Simulation summary

TiSSe, sheet, biaxial in-plane strain ε = +2% by PET-OMat-S (machine-learned potential) → energy relative to the unstrained structure 6.133 meV per atom, mean normal membrane stress (tension positive) 1.366 N/m
Al₂CS in R3m, No. 160, uniaxial strain ε = +1% along [11̄00] by PET-OMAD-S (machine-learned potential) → energy relative to the unstrained structure 0.881 meV per atom, longitudinal stress in uniaxial tension (+) or compression (−) 1.835 GPa
rutile germania in P4₂/mnm, No. 136, (001)-plane biaxial strain: +2% by revPBE+D3 → energy relative to the unstrained structure 6.270 meV per atom, direction-averaged in-plane stress σip (positive for tension) 4.990 GPa
TaWTi₆C₈ in P2/m, No. 10, -2.25% [010] uniaxial strain, lateral dimensions fixed by GFN1-xTB (tight binding) → energy relative to the unstrained structure 7.662 meV per atom, longitudinal stress in uniaxial tension (+) or compression (−) -12.20 GPa
Al₄TeSe₂S in P3, No. 143, (0001)-plane biaxial strain: -1% by PET-OMat-S+D3(BJ) (machine-learned potential) → energy relative to the unstrained structure 1.725 meV per atom, direction-averaged in-plane stress σip (positive for tension) -1.108 GPa
PbB₂GeO₆ in R3̄, No. 148, (0001)-plane biaxial strain: +1.5% by PBEsol → energy relative to the unstrained structure 3.918 meV per atom, direction-averaged in-plane stress σip (positive for tension) 4.014 GPa
SiGe in P3m1, No. 156, +2.25% shear deformation between [11̄00] and [0001] by Tersoff (force field) → energy relative to the unstrained structure 1.722 meV per atom, shear stress 1.150 GPa
Si₇C in P3m1, No. 156, uniaxial strain ε = +0.8% along [112̄0] by PW91 (remark: doubtful: it includes the strain energy of another functional's geometry) → energy relative to the unstrained structure 0.373 meV per atom
Pb₂TeS in P4/mmm, No. 123, +1.8% shear deformation between [110] and [001] by PBEsol → energy relative to the unstrained structure 0.371 meV per atom, shear stress 0.277 GPa
Hg₅S₃Se₂ in R3m, No. 160, (0001)-plane biaxial strain: +1% by Stillinger-Weber (force field) → energy relative to the unstrained structure 1.630 meV per atom, direction-averaged in-plane stress σip (positive for tension) 0.989 GPa
Li2TaNbO6 in R3, +3% biaxial strain in the (0001) plane, other dimensions held by PBE → energy relative to the unstrained structure 12.88 meV per atom, direction-averaged in-plane stress σip (positive for tension) 6.116 GPa
KNbO3 in Pm-3m, +2.4% uniaxial strain along [111], other dimensions held by LDA → energy relative to the unstrained structure 7.268 meV per atom, longitudinal stress in uniaxial tension (+) or compression (−) 7.659 GPa
AgAu2N in P4/mmm, -1% biaxial strain in the (001) plane by PET-OMat-S (machine-learned potential) → energy relative to the unstrained structure 2.916 meV per atom, direction-averaged in-plane stress σip (positive for tension) -2.362 GPa
W2Se3Te in P-3m1, +1.8% shear strain between [1-100] and [11-20] by rVV10 → energy relative to the unstrained structure 1.458 meV per atom, shear stress 1.148 GPa
HfTiSi₂ in P2₁/m, No. 11, (001)-plane biaxial strain: +1.6% by CHGNet 0.3.0 (machine-learned potential) → energy relative to the unstrained structure 3.322 meV per atom, direction-averaged in-plane stress σip (positive for tension) 1.828 GPa
In₅P₂As₃ in Imm2, No. 44, (010)-plane biaxial strain: +1% by GFN1-xTB (tight binding) → energy relative to the unstrained structure 1.481 meV per atom, direction-averaged in-plane stress σip (positive for tension) 0.857 GPa
lead(II) telluride in P6₃/mmc, No. 194, (0001)-plane biaxial strain: -1.5% by CHGNet 0.3.0 (machine-learned potential) → energy relative to the unstrained structure 1.879 meV per atom, direction-averaged in-plane stress σip (positive for tension) -0.545 GPa
cadmoselite (cadmium selenide), uniaxial strain ε = +1.5% along [0001] by bond-order (force field) → energy relative to the unstrained structure 1.313 meV per atom, longitudinal stress in uniaxial tension (+) or compression (−) 1.047 GPa
ScAlGa₂N₄ in R3m, No. 160, (0001)-plane biaxial strain: -0.8% by vdW-DF → energy relative to the unstrained structure 2.147 meV per atom, direction-averaged in-plane stress σip (positive for tension) -4.242 GPa
MgZnO2 in P3m1, -3% uniaxial strain along [0001], other dimensions held by SevenNet-l3i5 (machine-learned potential) → energy relative to the unstrained structure 5.542 meV per atom, longitudinal stress in uniaxial tension (+) or compression (−) -4.720 GPa
ScInN2 in C2/m, -1.2% uniaxial strain along [001] by PET-MAD-S 1.6 (machine-learned potential) → energy relative to the unstrained structure 1.611 meV per atom, longitudinal stress in uniaxial tension (+) or compression (−) -3.616 GPa
Fe2RhCo in P4/mmm, +3.38% shear strain between [100] and [001] by PET-OMat-S (machine-learned potential) → energy relative to the unstrained structure 4.766 meV per atom, shear stress 3.611 GPa
cubic silver(I) oxide in Pn3̄m, No. 224, +3.6% shear deformation between [001] and [110] by MACE-MPA-0+D3(BJ) (machine-learned potential) → energy relative to the unstrained structure -0.036 meV per atom, shear stress -0.014 GPa
MgGa₂GeN₄ in I4̄, No. 82, (110)-plane biaxial strain: +1.5% by PBEsol → energy relative to the unstrained structure 5.965 meV per atom, direction-averaged in-plane stress σip (positive for tension) 5.448 GPa
In3GaSe2S2 in P3m1, -3% biaxial strain in the (0001) plane, other dimensions held by PET-OMat-S+D3(BJ) (machine-learned potential) → energy relative to the unstrained structure 15.28 meV per atom, direction-averaged in-plane stress σip (positive for tension) -3.285 GPa
CuAu-ordered InGaSb₂, (001)-plane biaxial strain: -1% by PBEsol → energy relative to the unstrained structure 1.448 meV per atom, direction-averaged in-plane stress σip (positive for tension) -0.718 GPa
15R-ZnS in R3m, -1.2% uniaxial strain along [11-20] by Stillinger-Weber (force field) → energy relative to the unstrained structure 0.624 meV per atom, longitudinal stress in uniaxial tension (+) or compression (−) -0.867 GPa
TiSi₆C₇ in R3m, No. 160, (0001)-plane biaxial strain: +0.75% by MACE-MPA-0 (machine-learned potential) → energy relative to the unstrained structure 1.878 meV per atom, direction-averaged in-plane stress σip (positive for tension) 3.633 GPa
Sc₃InAl₃N₇ in I4mm, No. 107, +4.5% shear deformation between [110] and [001] by PBEsol → energy relative to the unstrained structure 11.49 meV per atom, shear stress 7.915 GPa
wurtzite magnesium telluride, ε_biax = +3% in the (101̄0) plane, all other strains zero by PET-MAD-S 1.6 (machine-learned potential) → energy relative to the unstrained structure 14.58 meV per atom, direction-averaged in-plane stress σip (positive for tension) 2.175 GPa
zircon-type calcium chromate, (001)-plane biaxial strain: +0.75% by PET-OMat-S (machine-learned potential) → energy relative to the unstrained structure 0.575 meV per atom, direction-averaged in-plane stress σip (positive for tension) 0.846 GPa
phenacite-type germanium(IV) nitride, (0001)-plane biaxial strain: +0.75% by PBEsol → energy relative to the unstrained structure 1.783 meV per atom, direction-averaged in-plane stress σip (positive for tension) 3.014 GPa